Calculated properties

When holes in Al2WO6 (P42/mnm) is calculated with HSE06 with spin–orbit coupling, the highest power factor over relaxation time (300 K) is 5.4 ×10¹⁰ W/(m K² s), the highest power factor over relaxation time (600 K) is 14 ×10¹⁰ W/(m K² s) and the highest power factor over relaxation time (900 K) is 24 ×10¹⁰ W/(m K² s). When mobile holes (h⁺) in iridarsenite (iridium diarsenide) (#14) is calculated with HSE06 with spin–orbit coupling, the Seebeck coefficient at 300 K (doping 1e+18 per cm³) is 500 μV/K, the Seebeck coefficient at 300 K (doping 1e+19 per cm³) is 310 μV/K, the Seebeck coefficient at 300 K (doping 1e+20 per cm³) is 161 μV/K and the Seebeck coefficient at 300 K (doping 1e+21 per cm³) is 68 μV/K. We ran r2SCAN meta-GGA on Ca1 Mg3 O4 (#65) (at a temperature of 600 K) and found that its lattice thermal conductivity (a) is 6.8 W/(m K), its lattice thermal conductivity (b) is 6.4 W/(m K) and its lattice thermal conductivity (c) is 7.0 W/(m K). We ran r2SCAN meta-GGA on L12 MnPt3 (#221) (remark: without LO-TO splitting) and found that its highest zone-center phonon frequency is 207 cm-1.